When a surface Hf atom (bonded to 7 O; 2.6 Å below the surface's top heavy atom; one of 9 alike) of hydroxylated m-HfO2(-111) with 2.3 terminal OH, 2.3 bridging OH and 2.3 H2O per nm² is calculated with r2SCAN ΔSCF on r2SCAN+rVV10 geometries (remark: its lab check passed, but had no case like this; less sure for a transition metal in a compound), the ΔEB(Hf 4f7/2) relative to the substrate line is 0.19 eV, the initial-state term of ΔEB(Hf 4f7/2) relative to the substrate line is 0.09 eV and the final-state (screening) contribution to the Hf 4f7/2 binding energy shift from the substrate line is 0.10 eV.